DFT results

At the r2SCAN+rVV10 level, a surface O atom (bonded to Si, and to Si of the adsorbate; accepting an H bond from O; 0.4 Å below the adsorbate-free surface's top heavy atom) beside the adsorbed product of the step O-SiPh(OMe)2* + H2O → O-SiPh(OH)(OMe)* + MeOH (earlier: SiPh(OMe)3 binds at O-H and loses OMe as MeOH) on non-crystalline SiO2 carrying 4.1 OH per nm² of surface (areal coverage of 0.69 per square nanometer) (remark: one small patch, and a learned potential made the glass; the surface is metastable, as it has a lower form; the product may have lower forms) shows a bond distance R(O–Si) of 1.63 angstrom, an interatomic distance of the O-Si bond (substrate to adsorbate) of 1.65 angstrom and a H···acceptor distance of the hydrogen bond accepted from O of 1.99 angstrom.